Calculated properties

DFT-r2SCAN gives a Si dangling bond (backed by two Ge and one Si) with added Br near the interface of HfO2/SiO2 on Si0.75Ge0.25(001) strained to Si (0.6 Å into Si0.75Ge0.25 from interface 4, the lower-side (001) Si0.75Ge0.25–SiO2 interface) (remark: one site in one model; the site was built around H, so may be tight; a lower structure may be missing; not checked against measurements) a binding energy (positive if bound) relative to a free Br atom (charge 0 before and after) of 2.43 eV, a binding energy (positive if bound) relative to a free Br atom (Fermi level at the VBM of Si0.75Ge0.25) of 2.43 eV, a binding energy (positive if bound) relative to a free Br atom (Fermi level at mid-gap of Si0.75Ge0.25) of 2.42 eV and a binding energy (positive if bound) relative to a free Br atom (Fermi level at the CBM of Si0.75Ge0.25) of 2.14 eV.
DFT-HSE06 gives a Si dangling bond (backed by two N and one O) with added Br near the interface of SiO2 on Si3N4 (0.7 Å from interface 2 on the amorphous Si3N4 side) (remark: one site in one model; its depth differs with its charge; the site was built around H, so may be tight; a lower structure may be missing; not checked against measurements) a binding energy (positive if bound) relative to a free Br atom (Fermi level at the VBM of amorphous Si3N4) of 1.12 eV.